Computed values

Task: estimate the r²SCAN+rVV10 result for the reaction Si-C + HCl → Si-Cl + H-C of one molecule with one Si-C bond in hydrogenated amorphous silicon carbide (SiC:H) with 42% H (modelled as Si40C44H60) (at one 1.88 Å bond picked for a low transition state, with the attacked Si bonded to 3 C and 1 Si, and the leaving C to 2 H and 2 Si at angles of 111°, 111° and 112° to the bond, with the molecule beside it, before it reacts) (remark: the glass is a bond-switching model).
Answer: interatomic distance from the attacked Si center to the leaving-group C 1.88 angstrom, separation between the Si under attack and the incoming molecule's Cl 4.03 angstrom, distance of the transferred hydrogen atom from the molecule's chlorine atom 1.31 angstrom and C(leaving)–H(transferred) distance 3.50 angstrom